Calculated properties

With DFT-PBEsol, we obtain for half-Heusler ZrCoBi (-2% axial strain in the [110] direction) an E_strained − E_unstrained of 4.013 meV atom⁻¹ and a uniaxial stress (tension positive) of -3.328 GPa.
Calculations on Sn3Si7 (I-4m2) (-1.5% (001) biaxial strain, out-of-plane dimension fixed) with GFN1-xTB (tight binding) yield an E_strained − E_unstrained of 5.953 meV atom⁻¹ and a direction-averaged in-plane stress σ_ip (positive for tension) of -2.545 GPa.
With r2SCAN+SOC, we obtain for tellurium dioxide (C2) (under biaxial strain of +3% in the (100) plane) an E_strained − E_unstrained of 5.042 meV atom⁻¹ and a direction-averaged in-plane stress σ_ip (positive for tension) of 1.649 GPa.
Calculations on Ga2AlN3 (Imm2) (under biaxial strain of +2% in the (001) plane) with mBEEF yield an E_strained − E_unstrained of 7.740 meV atom⁻¹ and a direction-averaged in-plane stress σ_ip (positive for tension) of 6.150 GPa.
With PET-MAD-S 1.6 (machine-learned potential), we obtain for B2AsSb (R3m) (+0.8% biaxial strain in the (0001) plane) an E_strained − E_unstrained of 1.735 meV atom⁻¹ and a direction-averaged in-plane stress σ_ip (positive for tension) of 2.240 GPa.
With EAM (force field), we obtain for Ti2W (I4/mmm) (under biaxial strain of -3% in the (001) plane) (remark: doubtful: it relaxed to a cell whose proportions differ from the given one's by over 8%) an E_strained − E_unstrained of 3.352 meV atom⁻¹ and a direction-averaged in-plane stress σ_ip (positive for tension) of 2.463 GPa.
Calculations on Mo2SSe2Te (Pm) (+2% biaxial strain in the (001) plane) with SevenNet-l3i5+D3(BJ) (machine-learned potential) yield an E_strained − E_unstrained of 8.863 meV atom⁻¹ and a direction-averaged in-plane stress σ_ip (positive for tension) of 3.401 GPa.
Calculations on AlBAs2 (P-4m2) (under biaxial strain of +1% in the (001) plane) with PET-OMAD-S+D3(BJ) (machine-learned potential) yield an E_strained − E_unstrained of 1.665 meV atom⁻¹ and a direction-averaged in-plane stress σ_ip (positive for tension) of 1.512 GPa.
Calculations on MgHgSe2 (P-4m2) (+2.4% biaxial strain in the (001) plane) with DFT-PBEsol yield an E_strained − E_unstrained of 3.803 meV atom⁻¹ and a direction-averaged in-plane stress σ_ip (positive for tension) of 0.919 GPa.
With DFT (LDA), we obtain for chalcopyrite magnesium silicon arsenide (under biaxial strain of -1% in the (110) plane) an E_strained − E_unstrained of 1.476 meV atom⁻¹ and a direction-averaged in-plane stress σ_ip (positive for tension) of -0.985 GPa.
Calculations on MgCdZnS3 (R3m) (+2% axial strain in the [11-20] direction) with DFT-PBEsol yield an E_strained − E_unstrained of 1.552 meV atom⁻¹ and a uniaxial stress (tension positive) of 1.118 GPa.
With rigid-ion Morse (force field), we obtain for Sc4TiO8 (C2/m) (under biaxial strain of -0.75% in the (010) plane) (remark: doubtful: it relaxed to a cell whose proportions differ from the given one's by over 8%) an E_strained − E_unstrained of 1.145 meV atom⁻¹ and a direction-averaged in-plane stress σ_ip (positive for tension) of -1.828 GPa.
Calculations on magnesium cyanamide (R-3m) (-0.5% axial strain in the [0001] direction) with CHGNet 0.3.0 (machine-learned potential) yield an E_strained − E_unstrained of 0.211 meV atom⁻¹ and a uniaxial stress (tension positive) of -1.066 GPa.
With DFT-PBEsol, we obtain for Ga2AlP2As (Imm2) (+3% biaxial strain in the (010) plane) an E_strained − E_unstrained of 18.97 meV atom⁻¹ and a direction-averaged in-plane stress σ_ip (positive for tension) of 4.753 GPa.
With MACE-MPA-0 (machine-learned potential), we obtain for PdP2 (C2/c) (-0.8% uniaxial strain along [001]) an E_strained − E_unstrained of 0.936 meV atom⁻¹ and a uniaxial stress (tension positive) of -2.210 GPa.
Calculations on hexagonal tungsten disilicide (-1% axial strain in the [1-100] direction) with MACE-MPA-0 (machine-learned potential) yield an E_strained − E_unstrained of 2.088 meV atom⁻¹ and a uniaxial stress (tension positive) of -5.038 GPa.
With DFT-PBEsol, we obtain for orthorhombic BeSiN2 (Pna21) (-0.8% biaxial strain in the (001) plane) an E_strained − E_unstrained of 1.973 meV atom⁻¹ and a direction-averaged in-plane stress σ_ip (positive for tension) of -4.813 GPa.
With PET-MAD-S 1.6 (machine-learned potential), we obtain for Ag2Cu2TiTe4 (I-42m) (under biaxial strain of -0.75% in the (001) plane) an E_strained − E_unstrained of 0.553 meV atom⁻¹ and a direction-averaged in-plane stress σ_ip (positive for tension) of -0.446 GPa.
Calculations on moissanite-6H (silicon carbide) (+1% (10-10) biaxial strain, out-of-plane dimension fixed) with DFT-r2SCAN yield an E_strained − E_unstrained of 3.792 meV atom⁻¹ and a direction-averaged in-plane stress σ_ip (positive for tension) of 5.762 GPa.
Calculations on delafossite copper gallium oxide (under biaxial strain of +1% in the (10-10) plane) with DFT-PBEsol yield an E_strained − E_unstrained of 2.658 meV atom⁻¹ and a direction-averaged in-plane stress σ_ip (positive for tension) of 3.848 GPa.
With DFT-r2SCAN, we obtain for Al2PSb (R3m) (under biaxial strain of +2.4% in the (0001) plane) an E_strained − E_unstrained of 12.68 meV atom⁻¹ and a direction-averaged in-plane stress σ_ip (positive for tension) of 3.304 GPa.
With PET-OMAD-S (machine-learned potential), we obtain for LiAg3I4 (I-42m) (under biaxial strain of +3% in the (001) plane) an E_strained − E_unstrained of 2.571 meV atom⁻¹ and a direction-averaged in-plane stress σ_ip (positive for tension) of 0.387 GPa.
With DFT-r2SCAN, we obtain for Ga2SSe2 (Imm2) (-1% biaxial strain in the (001) plane) an E_strained − E_unstrained of 1.362 meV atom⁻¹ and a direction-averaged in-plane stress σ_ip (positive for tension) of -0.839 GPa.
Calculations on Rb2HfIBr5 (I4mm) (+1.5% shear, axes [110] and [001]) with PET-OMat-S (machine-learned potential) (remark: doubtful: this method may have relaxed the cell to another structure than the given one) yield an E_strained − E_unstrained of -2.184 meV atom⁻¹ and a shear component of the stress tensor of 0.028 GPa.